Calculated properties

Formula; Case; Method; Remark; Initial-state Bader charge of Rh (no core hole) [e]; Bader charge of Rh with the core hole (hole charge included) [e]
bare Rh(111); "surface Rh atom (bonded to H and 9 Rh, and to C of the adsorbate; level with the adsorbate-free surface's top heavy atom; one of 2 alike) beside reacted SiMe3(NHSiMe3) (split into C4H13NSi2 (on Rh) and 2 × CH3 (on Rh)), coverage 1.01 per nm²"; r2SCAN on r2SCAN+rVV10 geometries; other products may be lower; 0.03; -0.09